At the DFT-r2SCAN level, the (110) surface of LiTaMnH6 (F-43m) shows a surface energy of 0.70 J/m2.
According to DFT-r2SCAN, Nb2V4O9(102) surface (Cc) has a surface energy of 1.43 J/m2.
According to DFT-r2SCAN, Cs4SiI3(100) surface (I-43m) has a surface energy of 0.07 J/m2.
At the DFT-r2SCAN level, Nb2MnB4(110) surface (Immm) shows a surface energy of 2.61 J/m2.
At the DFT-PBEsol level, the (310) surface of ZrNb3Mn4Sb4 (P-43m) shows a surface energy of 1.85 J/m2.
At the DFT-r2SCAN level, Mn2Ni3Ga(0001) surface (P-3m1) shows a surface energy of 1.67 J/m2.
At the DFT-r2SCAN level, ordered K0.5Li1.5S(0001) surface (P-3m1) shows a surface energy of 0.41 J/m2.
At the r2SCAN+rVV10 level, the (111) surface of Ba2ZnTeO6 (Fm-3m) shows a surface energy of 1.19 J/m2.
At the DFT-r2SCAN level, GeO2(201) surface (P2_1/c) shows a surface energy of 1.37 J/m2.
According to r2SCAN+rVV10, ScHg2Sn(110) surface (Cmcm) has a surface energy of 0.77 J/m2.
According to r2SCAN+U, SrMnO2(10-12) surface (P3m1) (remark: may be polar) has a surface energy of 0.82 J/m2.
At the DFT-r2SCAN level, Mg2V3O8(10-12) surface (P6_3mc) (remark: may be polar) shows a surface energy of 0.98 J/m2.